When a free-standing (-111) film of 5 cation layers cut from monoclinic (P21/c) HfO2 (with 1 HF taken up on each face per 44 Å² cell) is calculated with one-shot HSE06 on r²SCAN+rVV10 orbitals and geometries (remark: not checked against measurements), the surface energy (mean of both faces, relative to the crystal and free HF at 0 K) is 0.44 J/m2, the energy relative to the bulk monoclinic (P21/c) phase and free HF at 0 K is 120.3 meV per cation and the energy change from the bare film (per HF taken up, negative if favorable) is -1.870 eV.

When a free-standing (110) film of 8 cation layers cut from polar orthorhombic (Pca21) ZrO2 (polar axis c, with 3 × (O replaced by NH) on each face per 37 Å² cell) is calculated with r²SCAN on r²SCAN+rVV10 geometries (remark: not checked against measurements), the surface energy (mean of both faces, relative to the crystal and free NH3 and H2O at 0 K) is 3.08 J/m2, the energy relative to the bulk monoclinic (P21/c) phase and free NH3 and H2O at 0 K is 942.0 meV per cation, the energy of the crystal that it was cut from relative to the bulk monoclinic (P21/c) phase is 50.0 meV per cation and the energy change from the bare film (per O replaced by NH, taking up NH3 and giving off H2O, negative if favorable) is 1.100 eV.

When a free-standing (011) film of 4 cation layers cut from polar orthorhombic (Pca21) Hf0.5Zr0.5O2 (polar axis c, Hf and Zr in alternate planes, with 3 H2O taken up on each face and 1 × (H⁺ taken off on the positive face and H⁺ added on the negative face) per 37 Å² cell) is calculated with r²SCAN+rVV10 (remark: not checked against measurements), the surface energy (mean of both faces, relative to the crystal and free H2O at 0 K) is -0.09 J/m2, the energy relative to the bulk monoclinic (P21/c) phase and free H2O at 0 K is -13.3 meV per cation, the energy of the crystal that it was cut from relative to the bulk monoclinic (P21/c) phase is 38.7 meV per cation and the energy change from the bare film (per cell, taking up H2O, negative if favorable) is -9.884 eV.

We ran LDA on r²SCAN+rVV10 geometries on a free-standing (11-20)-cut membrane of corundum-structured Al2O3 (R-3c) comprising 6 cationic layers (indexed on a 4.8 × 4.8 × 13.0 Å cell, with 2 HCl taken up on each face per 36 Å² cell) (remark: not checked against measurements) and found that its surface energy (mean of both faces, relative to the crystal and free HCl at 0 K) is 0.46 J/m2, its energy relative to the bulk α (corundum, R-3c) phase and free HCl at 0 K is 84.7 meV per cation and its energy change from the bare film (per HCl taken up, negative if favorable) is -2.159 eV.

We ran RPBE on rescaled PBEsol geometries on the (11-28) Co surface in No. 194 (unreconstructed, vicinal to (0001)) (remark: not checked against measurements) and found that its surface energy is 2.23 J/m2. Measurements on Co (Fm-3m) find a mean surface energy of 1.95 J/m² (solid at melting point).

When a free-standing (110) film of 12 cation layers cut from anatase (I41/amd) TiO2 (bare) is calculated with HSE06 on r²SCAN+rVV10 geometries (remark: not checked against measurements), the surface energy (mean of both faces) is 1.23 J/m2 and the magnitude of the difference between its faces' vacuum levels is 0.01 eV.

We ran one-shot HSE06 on r²SCAN+rVV10 orbitals and geometries on a free-standing (100) film of 6 cation layers cut from β (C2/m) Ga2O3 (indexed on a 12.2 × 3.0 × 5.8 Å cell, 2×1 cell, with 1 × (3 O replaced by 2 N) on each face per 35 Å² cell) (remark: not checked against measurements) and found that its surface energy (mean of both faces, relative to the crystal and free NH3 and H2O at 0 K) is 2.42 J/m2, its energy relative to the bulk β (C2/m) phase and free NH3 and H2O at 0 K is 445.2 meV per cation, its energy change from the bare film (per 3 O replaced by 2 N, taking up NH3 and giving off H2O, negative if favorable) is 4.155 eV and its change in ionisation energy from the bare film (from the bulk band edge, mean of both faces) is 0.75 eV.

We ran r²SCAN on r²SCAN+rVV10 geometries on a free-standing (110)-cut membrane of rutile-structured GeO2 (P42/mnm) comprising 6 cationic layers (bare) (remark: not checked against measurements) and found that its surface energy (mean of both faces) is 1.19 J/m2, its energy relative to the bulk rutile (P42/mnm) phase is 220.8 meV per cation and its magnitude of the difference between its faces' vacuum levels is 0.00 eV.